Calculated properties

compound; space group; system; method; remark; result; observed
Li₂MoTe₄; I4̄2m; -; GW (G₀W₀@r2SCAN); -; computed electronic band gap 1.1 eV; -
B20 manganese monosilicide; -; +0.5% biaxial strain in the (110) plane; DFT (PBEsol); -; "average DOS within approximately ±0.2 eV of the Fermi level 0.684 states/eV per atom; spin polarization ratio near the Fermi energy -37.07 %; maximum spin magnetic moment on a single atom 0.958 μB; strain energy Es 0.727 meV/atom; mean in-plane stress σ∥ (positive = tensile) 2.316 GPa"; unstrained MnSi (cubic B20, P213): ordered moment = 0.4 μB (for Mn, helimagnetic ordered state)
chalcostibite copper antimony disulfide; -; -; r2SCAN+D3(BJ); -; computed electronic band gap 1.0 eV; band gap = 1.5 eV
Y₄SeO₂; R3̄m; -; optB88-vdW; -; average DOS within approximately ±0.2 eV of the Fermi level 0.506 states/eV per atom; -
Cs₃SbF₆; R3; -; SevenNet-l3i5 (machine-learned potential); without LO-TO splitting; maximum zone-center phonon frequency (no LO-TO splitting) 434 1/cm; -
Sc₂Rh₄TlAl; P4/mmm; -; DFT (PBEsol); -; bulk modulus 173 GPa; -
sinoite (disilicon dinitride oxide); -; -; M08-HX; -; computed lowest direct bandgap 8.270 eV; -
Cs₆TeSO₈F₂; F4̄3m; +3% biaxial strain in the (111) plane; DFT (PBEsol); -; atomic volume 25 Å³ per atom; -
Cs3TiF6; I4/mmm; -; vdW-DF-cx; doubtful: it includes the strain energy of another functional's geometry; formation energy -3.3 eV per atom; -
TiTaFeIr; F-43m; -; r2SCAN+rVV10; -; computed electronic band gap 0.0 eV; -
FeCoSi; P6₃/mmc; -; WC; -; "average DOS within approximately ±0.2 eV of the Fermi level 0.997 states/eV per atom; spin polarization ratio near the Fermi energy -48.22 %; maximum spin magnetic moment on a single atom 2.077 μB"; -
ZrTi2Pt3Si3; P3m1; -1% biaxial strain in the (0001) plane; HLE16; -; computed lowest direct bandgap 1.240 eV; -
SrZn₂Sb₂; P3̄m1; +1.2% uniaxial strain along [1-100]; PET-MAD-S 1.6 (machine-learned potential); -; "strain energy Es 0.879 meV/atom; uniaxial tensile stress (negative in compression) 0.875 GPa"; -
CaNaAuGeS₄; C2; -1.5% biaxial strain in the (010) plane; GLLB-SC; -; average electron effective mass 0.63 m₀; -
Sr₂Cu₂ZnO₂S₂; I4/mmm; -; LDA+U; -; atomic volume 14 Å³ per atom; -
Cs₂PdS₂; Cmc2₁; -2.4% biaxial strain in the (100) plane; GW (G₀W₀@PBE); -; computed electronic band gap 2.2 eV; -